## C-type (bixbyite) In$_{2}$O$_{3}$(111) without adsorbates, F atom (in F5Mo; bonded to Mo, and to In of the surface; F-Mo 1.93 Å, F-surface In 2.30 Å; one of 2 alike) of reacted MoF6 (split into F5MoO (with O from the slab, on In) and F (on In)), coverage 0.56 × 10¹⁴ cm⁻²
r²SCAN ΔSCF on r²SCAN+rVV10 geometries results
remark: not checked against measurements; other products may be lower; less sure, as electrons probably drifted into a level that the hole pulls down
F 1s binding energy shift relative to F bonded to Mo in gas-phase MoF$_{6}$: -2.00 eV
final-state term of ΔBE(F 1s) vs. gas-phase MoF$_{6}$ (reference F bonded to Mo): -1.09 eV

## a bilayer of WSiGeN4 (N-Si-N-W-N-Ge-N from the bottom) on WSiGeN4 (N-Ge-N-W-N-Si-N from the bottom) sliding from AbBcBbA BcCaCcB to AbBcBbA CaAbAaC stacking, sites lettered from the bottom, anions in capitals
rev-vdW-DF2 results
remark: not checked against measurements
γ$_{DW}$ (shear, Frenkel-Kontorova): 1.585 eV/nm
FK-model line energy of a tensile stacking boundary: 2.658 eV/nm
FK-model width of a tensile domain boundary: 11.45 nm

## the gas-phase oxidative addition WCp2 + SiH4 → WH(SiH3)Cp2
transition-state theory with Eckart tunneling on ωB97M-V//ωB97X-D3(BJ) results
remark: this method missed its lab check on rates; spin-contaminated; needs a change of spin, so may be far slower; another path, which needs no crossing of spins, may set the rate; may be far slower at low pressure; strong spin-orbit coupling is left out
singlet-channel log₁₀[k$_{∞}$(100 °C)/(cm³ molecule⁻¹ s⁻¹)]: -17.3
singlet-channel log₁₀[k$_{∞}$(200 °C)/(cm³ molecule⁻¹ s⁻¹)]: -16.3
singlet-channel log₁₀[k$_{∞}$(300 °C)/(cm³ molecule⁻¹ s⁻¹)]: -15.6
singlet-channel log₁₀[k$_{∞}$(400 °C)/(cm³ molecule⁻¹ s⁻¹)]: -15.1

## amorphous phase of In-Ga-Zn-O with 4:1:1 cation stoichiometry, O atom (bonded to 4 In; 3.46 Å from the defect) at interstitial H (charge +1; as a hydroxyl; nearest metals In at 2.4 Å, In at 2.6 Å, In at 2.7 Å, Ga at 2.8 Å and Ga at 2.8 Å)
DFT-r2SCAN results
remark: such values missed their lab check; a learned potential made the glass; includes a lasting rearrangement of the glass
oxygen-17 quadrupolar coupling C_Q: -1.75 MHz
electric field gradient asymmetry parameter: 0.80

## quartz (silicon dioxide) (P3$_{2}$21), S–Ga defect pair (SO–GaSi), charge +2, spin 1/2, about C1 symmetry, nucleus: S with 1 O at 1.58 Å and 1 Si at 2.35 Å, part of the defect and with the most spin
r²SCAN on HSE06 geometries results
atomic spin population (Voronoi partitioning): 0.695 electrons

## Ba-doped polar orthorhombic Hf$_{0.5}$Zr$_{0.5}$O$_{2}$ (Pca2₁) with Ba on 3.12% of cation sites and charge-compensating vacancies on 1.56% of O sites, -1% biaxial strain relative to the polar phase's (001) plane, lowest-energy orientation for this phase, one Zr$_{16}$Hf$_{15}$BaO$_{63}$ SQS cell
DFT-PBEsol results
remark: not checked against measurements
pseudocubic short-axis length: 4.987 Å
intermediate edge length of the pseudocubic cell: 5.118 Å
longest pseudocubic lattice parameter: 5.210 Å

## the reaction Ni(PF3)4* → Ni(PF3)3* + PF3* on Ni/Si-terminated NiSi(111) precovered with 3.9 CH3 per nm², 1.54 nm² cell
rev-vdW-DF2 results
remark: this method missed its lab check on clean surfaces' barriers; the barrier may be too high, as the path starts above the reactants' lowest state
activation energy from the adsorbed reactant: 1.37 eV
apparent activation energy relative to the gas-phase reactant: 0.88 eV

## a-GaZnO (Ga:Zn = 1:2), Zn atom (bonded to 4 O; to 5 O without the defect; 2.26 Å from the defect) at an O vacancy holding two H (charge +2; as one H on metal and a hydroxyl; the missing O was bonded to 1 Ga and 3 Zn; nearest metals Ga at 1.7 Å, Zn at 2.3 Å, Zn at 2.8 Å, Zn at 3.0 Å and Zn at 3.4 Å)
HSE06 on r²SCAN geometries results
remark: such values missed their lab check; a learned potential made the glass
⁶⁷Zn quadrupole coupling C_Q (eQV_zz/h): -29.3 MHz

## ZrO$_{2}$($\bar{1}$11) (monoclinic, hydroxylated, bridging OH at 4.5 nm⁻²), surface Zr atom (bonded to 6 O; 1.3 Å below the adsorbate-free surface's top heavy atom) beside the adsorbed product of the step O-H* + (O)2Zr(NMe2)2* → (O)3Zr(NMe2)* + HNMe2 (earlier: Zr(NMe2)4 binds at O-H and loses NMe2 as HNMe2, then the grafted group loses NMe2 as HNMe2 to another O-H), coverage 0.75 × 10¹⁴ cm⁻²
r²SCAN+rVV10 results
remark: the product may have lower forms
shortest Zr-O bond distance: 1.98 Å
largest bond length d(Zr–O): 2.22 Å

## Ru(0001), with a quarter layer of O in hcp hollows (2×2), band of the bend of CH bonded to two C and Pt (mixed with the C-C stretch of CH bonded to two C and Pt; the 5th highest in wavenumber of 7 such; one mode per cell) at the reacting site after the step Pt(MeCp)Me3 → Pt(MeCp)Me2* + Me*, 1.0 nm² cell
r²SCAN+rVV10 results
remark: such values missed their lab check in r2SCAN+rVV10; the product may have lower forms
vibrational frequency in the harmonic approximation: 932 1/cm

## a-HfO$_{2}$ on monolayer WSe$_{2}$, W atom (bonded to 1 H at 2.05 Å and 5 Se at 2.50 to 2.53 Å; bonded to the added H; 3.1 Å into the monolayer WSe2 from the other interface) at a Se vacancy with added 2 H (charge +2; 1.3 Å into the monolayer WSe2 from the interface) in a stack
HSE06 ΔSCF on HSE06+D3(BJ) geometries results
remark: atoms' shifts narrowly missed their lab check; one small model of the interface
W 4f binding energy shift with respect to the same atom without the defect: 0.64 eV

## interstitial O near the interface of HfO$_{2}$/SiO$_{2}$ on Si(110), 3.3 Å into the Si from interface 1, the upper (110) face of Si against SiO2, bonded to 2 Si at charge 0
DFT-HSE06 results
remark: one site in one model; shallow levels aren't counted
single stable charge state over the full range of E$_{F}$ in the Si gap: 0.00 e

## the gas-phase ligand exchange Ru(acac)2(CO)2 + Al(CH3)3 → Ru(acac)(CH3)(CO)2 + Al(acac)(CH3)2, acac: acetylacetonate
r²SCAN-D4//ωB97X-D3(BJ) (ωB97X-V for some structures) results
remark: not checked against measurements
enthalpy of activation at 298 K (singlet pathway, from separated reactants): 22.6 kJ mol⁻¹

## homogeneous gas reaction Pt(CH$_{3}$)$_{2}$(CO)$_{2}$ + NH$_{2}$ → Pt(CH$_{2}$)(CH$_{3}$)(CO)$_{2}$ + NH$_{3}$ (abstraction route)
transition-state theory with Eckart tunneling on r²SCAN-D4//ωB97X-D3(BJ) results
remark: not checked against measurements
log10 k at 100 °C (high-pressure limit, k in cm³ molecule⁻¹ s⁻¹): -14.1
log10 k at 200 °C (high-pressure limit, k in cm³ molecule⁻¹ s⁻¹): -13.9
log10 k at 300 °C (high-pressure limit, k in cm³ molecule⁻¹ s⁻¹): -13.8
log10 k at 400 °C (high-pressure limit, k in cm³ molecule⁻¹ s⁻¹): -13.6

## SiHCl2 adsorbed on Si-terminated NiSi2(111) precovered with 5.2 CH2CHCH2 per nm², 1.15 nm² cell
r²SCAN+rVV10//rev-vdW-DF2 results
remark: the same calculation in rev-vdW-DF2 missed its lab check on clean surfaces; the surface itself rearranges; the layer has a lower arrangement that the search missed; the search may have missed a lower arrangement of the layer
ΔE$_{f}$ (vs. HCl(g), SiH$_{4}$(g), H$_{2}$(g)): -1.64 eV
adsorption energy penalty vs. the clean surface (positive = weaker binding): 0.93 eV

## clean AlN(10$\bar{1}$0), ordered monolayer of the alcohol C18H38O (R-OH → RO* + H*, R = octadecyl, H* on a surface anion), 2-molecule cell, 4.32 molecules/nm²
BEEF-vdW on rev-vdW-DF2 geometries results
remark: not checked against measurements
reaction energy per molecule relative to the uncoated surface and gas-phase molecules (negative = favorable): -4.01 eV

## ZrSiO4 (I41/amd), P on Si's site next to a vacancy of Si, charge -3, Cs symmetry
HSE06 at r²SCAN's lattice results
average P–O bond length over 4 bonds to the defect P: 1.534 Å

## gas-phase insertion pathway from AlH(CH$_{3}$)$_{2}$ + SiHCl to AlH(SiHClCH$_{3}$)(CH$_{3}$)
PW6B95-D3(BJ)//ωB97X-D3(BJ) results
remark: an atom bridges the metal and another atom in the product
H(products) − H(reactants) at 298 K: -194.7 kJ mol⁻¹

## monoclinic HfO2 (P21/c), Lu on Hf's site next to Lu on Hf's site, charge -1, spin 1/2, about C1 symmetry, nucleus: O with 1 Hf at 2.10 Å and 2 Lu at 2.23 to 2.30 Å, with the most spin
r²SCAN on HSE06 geometries results
remark: this charge is never the stable one; in a test radical the isotropic part was over 25% off the all-electron value
a$_{iso}$(¹⁷O): -81.0 MHz
¹⁷O dipolar hyperfine coupling T (A∥ = a$_{iso}$ + 2T): -104 MHz

## bare Mo(110), ordered monolayer of the carboxylic acid C12H25NO2 (R-COOH → RCOO* + ½ H2, R = 11-aminoundecyl), 4.09 molecules per nm², 2 per cell
BEEF-vdW on rev-vdW-DF2 geometries results
remark: this kind of calculation missed its lab check; such changes were mostly too negative; a carboxylate has bent over, and binds through its carbon too
work function shift relative to the uncoated surface: -1.59 eV

## reaction Pt(CH3)2(cod)* → Pt(CH3)(cod)* + CH3* on Pt(111), cod: 1,5-cyclooctadiene
RPBE//rev-vdW-DF2 results
remark: it probably has a faster way to split
apparent activation energy relative to the gas-phase reactant: 1.03 eV

## single Mg adatom at a close-packed step of Nb(110)
transition-state theory on PBEsol results
remark: the same calculation in r2SCAN+rVV10 missed its lab check on barriers; only a scale, as the barrier is under 3 kT
edge-diffusion jump rate per path along the base of the step at 400 °C: 2.2e+11 s⁻¹

## amorphous phase of In-Ga-Zn-O with 5:1:6 cation stoichiometry, Zn atom (bonded to 4 O; 3.74 Å from the defect) at two interstitial H from a split H2 (charge 0; as one H on metal and a hydroxyl; the metals nearest to either H are Zn at 1.7 Å, Zn at 1.8 Å, In at 2.7 Å, Zn at 2.7 Å and Zn at 2.7 Å)
DFT-r2SCAN results
remark: such values missed their lab check; a learned potential made the glass
⁶⁷Zn quadrupole coupling C_Q (eQV_zz/h): 18.4 MHz
electric field gradient asymmetry parameter: 0.33

## cubic Y2O3 (Ia-3), vacancy of O next to interstitial H, charge -1, C1 symmetry, local vibrational mode: the 2nd highest of 3
DFT-r2SCAN results
Δω$_{harm}$ (H→D at the defect): -315.8 1/cm
ratio of harmonic wavenumbers before and after replacing the H atom in the defect with deuterium: 1.391

## CoH(PF$_{3}$)$_{4}$* dissociation to Co(PF$_{3}$)$_{4}$* and H* on the Co/Si-terminated CoSi(100) surface at a preadsorbed PF$_{3}$ coverage of 2.6 nm⁻², lateral cell area: 1.56 nm²
r²SCAN+rVV10//rev-vdW-DF2 results
remark: the same calculation in rev-vdW-DF2 missed its lab check on clean surfaces' barriers; the slab's lower magnetic state isn't used; the clean surface's value is doubtful
ΔE$_{a}$,app (covered − clean), with gas-phase reference states: 0.18 eV

## monoclinic ZrO2(010) between TiN(001) electrodes with 5.5 more O per nm², N atom (bonded to 6 Ti at 2.09 to 2.14 Å; 3.1 Å from the defect's centre; 4.3 Å into the electrode from the electrode's outer plane) at an N vacancy (4.3 Å into the electrode from the electrode's outer plane) in a stack
r²SCAN ΔSCF results
remark: atoms' shifts narrowly missed their lab check; one small model of the interface
N 1s core-electron binding energy (CEBE) from the Fermi level, with one-line calibration to experiment: 397.32 eV
shift in the nitrogen 1s binding energy from its average in the interior of the electrode in the structure without the defect: 0.15 eV

## gaseous NiCl2(OH2), name: aquadichloronickel
G0W0@ωB97X-D3(BJ)//ωB97X-D3(BJ) results
remark: not checked against measurements
negative of the energy of occupied level 19 relative to vacuum, counted from the highest, degenerate levels grouped: 15.3 eV
negative of the energy of occupied level 20 relative to vacuum, counted from the highest, degenerate levels grouped: 15.3 eV
negative of the energy of occupied level 21 relative to vacuum, counted from the highest, degenerate levels grouped: 15.6 eV
negative of the energy of occupied level 22 relative to vacuum, counted from the highest, degenerate levels grouped: 17.5 eV
negative of the energy of occupied level 23 relative to vacuum, counted from the highest, degenerate levels grouped: 17.8 eV
negative of the energy of occupied level 24 relative to vacuum, counted from the highest, degenerate levels grouped: 21.2 eV

## SiHI2 adsorbed on Si-terminated CoSi2(111) precovered with 2.7 Me-amd per nm², 1.49 nm² cell, Me-amd: N,N'-dimethylacetamidinate
rev-vdW-DF2 results
remark: this method missed its lab check on clean surfaces; the layer rearranges into a higher form than its reference, and a lower one may exist; an adsorbed state may be short-lived; the layer has a lower arrangement that the search missed; the clean surface's cell may differ in width
adsorption energy penalty vs. the clean surface (positive = weaker binding): 0.23 eV

## decomposition of surface-bound H$_{2}$O$_{2}$ to surface-bound OOH and H on Rh(111) with 11.9 coadsorbed O atoms per nm², lateral cell area: 1.01 nm²
harmonic transition-state theory on optB88-vdW//rev-vdW-DF2 results
remark: the same calculation in rev-vdW-DF2 missed its lab check on clean surfaces' barriers
lg(k$_{fwd}$/s⁻¹) at 200 °C: 1.8
lg(k$_{fwd}$/s⁻¹) at 300 °C: 3.6
lg(k$_{fwd}$/s⁻¹) at 400 °C: 5.0
log10 of the reactive sticking coefficient at 300 °C, neglecting site blocking by the layer: -6.3

## a-InZnO (In:Zn = 1:5), O atom (bonded to 1 In and 3 Zn at 1.97 to 2.09 Å), defect-free quenched configuration #6
LAK on r²SCAN geometries results
remark: such values missed their lab check; a learned potential made the glass
oxygen-17 quadrupolar coupling C_Q: -2.13 MHz

## bare α-Al2O3(0001), ordered monolayer of the carboxylic acid C12H24O2 (R-COOH → RCOO* + H*, R = undecyl, H* on a surface anion), 2.56 molecules per nm², 1 per cell
rev-vdW-DF2 results
remark: this kind of calculation missed its lab check; such changes were mostly too negative
work function shift ΔΦ on coating (vacuum-level step, excluding band bending): -0.89 eV

## low-density amorphous InGaZnO$_{4}$ (5.53 g/cm³), O atom (bonded to 1 In and 2 Ga; 3.33 Å from the defect) at an O vacancy with one H 2.7 Å away (charge -1; as H on metal; the missing O was bonded to 2 In and 1 Zn; the metals nearest to the vacant site are Zn at 1.7 Å, In at 1.7 Å, In at 2.3 Å, Zn at 3.2 Å and In at 3.3 Å)
DFT-r2SCAN results
remark: not checked against measurements; a learned potential made the glass; metals trap two of the electrons, and in HSE06 such forms are almost never as stable as charge +1; without the cell's charged background, about 0.2 eV higher per unit of positive charge; with the core hole its sign may differ
initial-state O 1s core-level shift (CLS) from the mean O binding energy in the defect-free film: 0.04 eV
initial-state ΔBE(O 1s) vs. the same atom without the defect: -0.47 eV